DFT results

- the reaction CH2C(C)CCCH* → CH2C(C)C* + CHC* on Ru(10-15): RPBE//rev-vdW-DF2 (remark: not checked against measurements) reaction energy (each species adsorbed separately) -0.58 eV
- elementary step H2* → 2H* on Mo(110) with an O precoverage of 8.0 × 10¹⁴ atoms/cm², 1.12 nm² cell: optB88-vdW//rev-vdW-DF2 (remark: not checked against measurements) reaction energy (each species adsorbed separately) -0.73 eV